{"compound": "tetragonal Ti2NbCu12", "space_group": "I4/m, tetragonal", "method": "PET-OMat-S (machine-learned potential)", "Hill shear modulus [GPa]": 38.68, "VRH-averaged elastic modulus E [GPa]": 106.2, "C11 [GPa]": 179.0, "C12 [GPa]": 119.5, "C13 [GPa]": 118.8, "C33 [GPa]": 178.1}
{"compound": "Na2TiO3", "system": "(001) film, about 8 Å thick, with Ag for the outermost Na", "method": "HSE", "ionization potential (IP) [eV]": 7.0}
{"compound": "orthorhombic Cu3AsS2Se2", "space_group": "Fmm2, orthorhombic", "method": "r²SCAN", "length of lattice vector a [Å]": 7.582, "lattice constant b [Å]": 7.703, "c-axis lattice parameter [Å]": 10.80}
{"compound": "Sc5SbSe5", "system": "(100)-oriented film, slab thickness of about 12 Å, indexed in the ordered cell, Sc atoms nearest the surface replaced with Bi", "method": "r²SCAN", "CBM depth below vacuum [eV]": 3.8}
{"compound": "monoclinic Ti3Ta2Nb2Ru7", "space_group": "Pm, monoclinic", "system": "neutral Ru vacancy defect (site 3 of 7), 28 atoms/cell", "method": "HSE", "electronic density of states near the Fermi level (within about 0.4 eV) [states/eV per atom]": 0.385}
{"compound": "rhombohedral CaNi2RuO6", "space_group": "R3, rhombohedral", "system": "Al dopant on a Ru site, 1 in every 4 substituted", "method": "GGA-PBEsol", "remark": "doubtful", "electronic density of states near the Fermi level (within about 0.4 eV) [states/eV per atom]": 0.514, "near-EF spin polarization [%]": 1.82, "net spin magnetization integrated over the cell [Bohr magnetons]": 2.628, "largest on-site spin moment [Bohr magnetons]": 1.106}
{"compound": "trigonal TaCrN", "space_group": "P31m, trigonal", "system": "O dopant on a N site (site 2 of 2), 1 in every 9 substituted", "method": "r²SCAN", "length of lattice vector a [Å]": 5.092, "c-axis lattice parameter [Å]": 4.597, "⟨dNN⟩ (dopant site, 6-fold coordination) [Å]": 2.124, "volumetric strain based on volume per atom [%]": 0.143}
{"compound": "Sc3ZrPd2", "space_group": "P4/mmm", "method": "GGA-PBEsol", "atomic volume [Å^3/atom]": 19}
{"compound": "A15 Mo3Pt", "space_group": "Pm-3n", "system": "As substituting for Pt, 1 in 8", "method": "r²SCAN", "electronic density of states near the Fermi level (within about 0.4 eV) [states/eV per atom]": 0.876}
{"compound": "tetragonal Gd2CoAl4Ge2", "space_group": "I4/mmm, tetragonal", "system": "(100)-oriented surface, 6.2 Å slab", "method": "GGA-PBEsol", "electron work function [eV]": 4.0}
{"compound": "tetragonal Sc2HfIr3", "space_group": "P4/mmm, tetragonal", "method": "PET-OMAD-S (machine-learned potential)", "Hill shear modulus [GPa]": 57.87, "VRH-averaged elastic modulus E [GPa]": 156.0, "C11 [GPa]": 230.2, "C12 [GPa]": 116.7, "C13 [GPa]": 159.9, "C33 [GPa]": 207.2}
{"compound": "tetragonal Sr2AlNbO6", "space_group": "I4/m, tetragonal", "system": "neutral O vacancy defect (site 1 of 2), relative to the pure elements, supercell of 40 atoms", "method": "r²SCAN", "remark": "doubtful", "defect formation energy [eV]": 7.0}
{"compound": "Ni4Au2Sn7", "system": "(001) film, about 8 Å thick (on the ordered crystal's own axes)", "method": "OFR2", "electron work function [eV]": 4.7}
{"compound": "orthorhombic BaSr3O8", "space_group": "Immm, orthorhombic", "method": "r²SCAN+D3(BJ)", "remark": "doubtful: the cell and its end members may not have kept one structure", "enthalpy of mixing ΔH_mix from the I4/mmm end members BaO2 and SrO2 [meV/atom]": 18.08}
{"compound": "trigonal BaTlAs", "space_group": "P3m1, trigonal", "system": "(11-20)-oriented surface, 9.2 Å slab", "method": "HISS+SOC", "remark": "doubtful: it includes the strain energy of another functional's geometry", "surface energy per unit area [J m⁻²]": 0.4}
{"compound": "cubic HfMoCr4", "space_group": "F-43m, cubic", "system": "Ta dopant on a Hf site, 1 in every 4 substituted", "method": "BEEF-vdW", "electronic density of states near the Fermi level (within about 0.4 eV) [states/eV per atom]": 1.195}